Calculated properties

Q: What does r2SCAN give for a silver interstitial defect (Ag_i) in ordered In0.5Al0.5P (space group No. 115)?
A: The d_min(Ag–P), q = -1 is 2.33 Å.